Q: What does DD-PBE0 on HSE06 geometries give for Hf on In's site next to interstitial O in bixbyite In2O3 in Ia-3 (charge 0, spin 1/2, on the In site with 6 O at a mean 2.19 Å, about C1 symmetry, nucleus: In with 6 O at 2.09 to 2.22 Å, 3.8 Å from the atom with the most spin) (remark: this charge is never the stable one)?
A: The NQCC of ¹¹⁵In is 146 MHz and the atomic spin population (Voronoi partitioning) is 0.001 electrons.